According to optB86b-vdW, a bilayer of SnSSe (Se-Sn-S from the bottom) on PtSe2 in AbC BcA stacking (sites lettered from the bottom, anions in capitals, strained to a common lattice) (remark: not checked against measurements; sensitive to the choice of valence shells) has an energy relative to AbC AbC stacking of -3.66 meV per unit cell and an interlayer spacing between the facing atomic planes of 2.906 Å.
At the r2SCAN+rVV10 level, a bilayer of ZrSSe (S-Zr-Se from the bottom) with its upper layer shifted 7/12 of the cell's long diagonal from AbC CaB stacking (sites lettered from the bottom, anions in capitals, AbC AbC is at 1/3) (remark: not checked against measurements) shows an energy relative to AbC AbC stacking of 26.86 meV per unit cell, an interlayer spacing between the facing atomic planes of 3.216 Å and an electrostatic potential step (vacuum above minus below) of -157.8 mV.